Simulation summary

rVV10 predicts that ordered WNbS₂Te₀.₅Se₁.₅ [Pm] has an E_form of -0.7 eV per atom.
DFT (PBEsol) gives ordered Sc₀.₅Al₀.₅N [P4/nmm] (remark: doubtful: the gap is so narrow that the bands may be crossed or inverted) a calculated lowest direct bandgap of 0.121 eV.
DFT (r2SCAN) predicts that Al₄As₃Bi [P-43m] has a calculated bandgap of 0.7 eV.
revTPSS predicts that hcp elemental iron [P6₃/mmc] (+0.75% shear deformation between [0001] and [1-100]) has an average DOS within approximately ±0.2 eV of the Fermi level of 1.192 states/eV per atom, a Fermi-surface average of vF of 3.750 10⁵ m/s, an E_strained − E_unstrained of 0.331 meV/atom and a τ_shear of 1.433 GPa.